Relaxed structures from a DFT study of the etch step (*P)2(*PH)InBr → the surface without it + InBr(g) (InBr leaving; once the site has reacted with 1 HBr) on bare InP(110)

They can include metastable forms and reference structures, such as a clean host or a free molecule. Learned potentials proposed many of the starting structures, and made any amorphous part.

A slab (BrHIn30P30), relaxed in r2SCAN+rVV10 with the first 24 atoms held:
62
Lattice="12.4857 0 0 0 11.7716 0 0 0 22.5" pbc="T T F"
P 2.082 1.655 6
P 6.243 1.657 6.001
P 10.404 1.655 6
P 2.081 7.543 6.002
P 6.243 7.545 6.001
P 10.405 7.543 6.002
In 0 0.414 6.651
In 4.163 0.413 6.651
In 8.323 0.413 6.651
In 0 6.3 6.651
In 4.162 6.301 6.651
In 8.323 6.301 6.651
In 2.083 2.927 8.23
In 6.243 2.928 8.231
In 10.403 2.927 8.23
In 2.08 8.813 8.234
In 6.243 8.815 8.232
In 10.406 8.813 8.234
P 0 4.403 8.308
P 4.162 4.407 8.311
P 8.323 4.407 8.311
P 0 10.293 8.313
P 4.161 10.292 8.313
P 8.325 10.292 8.313
In 4.153 0.015 10.4
In 8.321 0.005 10.407
P 2.071 1.501 10.377
P 6.241 1.508 10.385
P 10.412 1.486 10.375
In 0.009 5.883 10.397
In 4.146 5.904 10.38
In 8.342 5.907 10.375
P 2.075 7.406 10.405
P 6.245 7.38 10.374
P 10.418 7.402 10.401
In 0.006 11.76 10.408
P 4.148 4.376 12.432
P 8.326 4.351 12.403
In 6.204 8.917 12.418
In 10.427 2.89 12.528
P 0.02 4.377 12.459
In 10.409 8.837 12.546
P 0.009 10.302 12.516
P 8.325 10.316 12.521
P 4.147 10.369 12.493
In 2.096 2.844 12.574
In 6.219 2.871 12.576
In 2.112 8.847 12.556
In 3.922 6.185 14.126
In 8.547 6.157 14.084
In 0.003 6.266 14.11
In 0.038 0.439 14.192
In 8.299 0.468 14.189
P 6.246 7.225 14.404
In 4.197 0.195 14.524
P 2.116 1.659 14.811
P 6.236 1.708 14.806
P 10.418 1.674 14.779
P 2.02 7.579 14.829
P 10.44 7.555 14.808
H 6.232 8.113 15.506
Br 4.417 10.202 16.375
